Calculated properties

clean (0001) surface of ruthenium, band of the Si-H stretch of SiH bonded to three Ru (one mode per cell) at the reacting site before the step Cl* + SiH3* → SiH3Cl (earlier: SiH3Cl dissociates at its bond to Cl), slab model with a cell area of 1.0 nm² | r2SCAN+rVV10 (remark: such values missed their lab check in r2SCAN+rVV10) | harmonic frequency 2205 cm-1 | ν_anh (Morse estimate) 2125 cm-1 | harmonic frequency with H replaced by D 1588 cm-1